c-silicon, defect pair of interstitial hydrogen and interstitial hydrogen (H_{i}–H_{i}), net charge 0 e by r²SCAN (remark: such values missed their lab check; one k-point can split like atoms by about 0.3 eV; the frozen core may make Si's shifts 10 to 20% too large) => initial-state chemical shift of the Si 2p binding energy with respect to the defect-free host, averaged over 4 atoms located 2.4 Å from the center of the defect 0.07 eV, initial-state Si 2p core-level binding energy shift relative to the pristine crystal, averaged over 4 atoms at 2.7 Å from the defect center (lower value of 2 inequivalent site types at that distance) -0.01 eV, average initial-state Si 2p core-level shift (CLS, binding-energy scale) from pristine bulk for 2 atoms in the shell 2.7 Å from the defect center, higher in value of the shell's 2 environments 0.06 eV, initial-state chemical shift of the Si 2p binding energy with respect to the defect-free host, averaged over 4 atoms located 4.5 Å from the center of the defect 0.01 eV, initial-state chemical shift of the Si 2p binding energy with respect to the defect-free host, averaged over 2 atoms located 4.7 Å from the center of the defect -0.05 eV